1. BeO (F-43m): TPSS (remark: doubtful: it includes the strain energy of another functional's geometry) relative energy vs. the P42/mnm polymorph -12.18 meV atom⁻¹
2. Zr2N (I41/amd): HSE06 (remark: doubtful: it includes the strain energy of another functional's geometry) relative energy vs. the P42/mnm polymorph 0.98 meV atom⁻¹
3. MgS (R3m): PET-OMat-S+D3(BJ) (machine-learned potential) relative energy vs. the P42/mnm polymorph -36.25 meV atom⁻¹